{"compound": "Pt2BaO4", "space_group": "C2/m", "method": "r2SCAN+rVV10", "ΔEf [eV per atom]": -1.36}
{"compound": "CaH2B2O5", "space_group": "I-42m", "method": "HSE06 hybrid DFT", "calculated band gap Eg [eV]": 6.72}